Calculated properties

Compound; Symmetry; System; Functional; Result
Pb2TiNbO6; P4/mmm; Ru on the Ti site (RuTi), substitution level 1/4; HSE06 hybrid DFT; density of states N(E) averaged over approximately EF ± 0.4 eV 0.128 states/eV per atom
La2Rh3GaSi4; P-4m2; neutral Si-site vacancy (VSi) (site 1 of 3), supercell size: 30 atoms, reference: pure elements; r2SCAN meta-GGA; formation enthalpy 1.94 eV